Computed values

formula	symmetry	method	optical dielectric constant (real part, 633 nm)	imaginary relative permittivity (2nk) at 633 nm
TaAu3	P-6m2	DFT (r2SCAN)	-15	25
LaPd6Si4	P-6m2	DFT (r2SCAN)	-0.64	13
GdCuSi	P63/mmc	DFT (r2SCAN)	-4.8	9.6
Mg6Ni2Rh	Immm	DFT (r2SCAN)	-9.3	16
Sr3Rh4Sn13	Pm-3n	DFT (r2SCAN)	1.7	26
Y3Rh4Zn	P4/mmm	DFT (r2SCAN)	-4.2	13
Pt2InGa3	Pmc21	DFT (r2SCAN)	-8.3	18
CaPt2InSn	P21/m	DFT (r2SCAN)	-11	15
Pd9Zn2Sb	P4/mmm	DFT (r2SCAN)	-9.8	25
Ti5Si3N	P63/mcm	DFT (r2SCAN)	3.5	21
SrPd4AlSn2	R-3m	DFT (r2SCAN)	-7.8	11
Ni8In2Sb	C2/m	DFT (r2SCAN)	-6.2	14
BaPtZnIn2	P4/nmm	DFT (r2SCAN)	-11	17
PaRuB4	Cmmm	DFT (r2SCAN)	7.9	17
TaNb6Ir	Pm-3	DFT (r2SCAN)	-3.0	37
La2AgAu	Pm	DFT (r2SCAN)	-9.5	11
TiRhCuGa	F-43m	DFT (r2SCAN)	1.0	24
Y4Ni2Zn3	P2/m	DFT (r2SCAN)	-3.2	16
Sr4Zn3In	I4/mmm	DFT (r2SCAN)	-7.3	13
La2RhSn8	P4/mmm	DFT (r2SCAN)	-12	27
Y8GaGe5	I-4	DFT (r2SCAN)	2.6	15
Pd5Au6	Cmmm	DFT (r2SCAN)	-6.8	16
HfZr3Rh2	P4mm	DFT (r2SCAN)	2.0	29
Ca3Pt3Ga8	Immm	DFT (r2SCAN)	1.5	24
HfCo3B2	P6/mmm	DFT (r2SCAN)	-3.3	24
Ba4YBi3O12	Im-3m	DFT (r2SCAN)	4.4	1.9
NaCl-type neodymium monotelluride	-	r2SCAN+rVV10	-1.3	2.0
YScGeSe	R3m	DFT (r2SCAN)	4.8	12
Ni2IrSe6	C2/m	r2SCAN+rVV10	-6.2	19
BaIrGe	P213	DFT (r2SCAN)	7.4	17
Mg6Pd2Ga	Immm	DFT (r2SCAN)	-21	15
CaPd2GeSi	P4/nmm	DFT (r2SCAN)	-12	10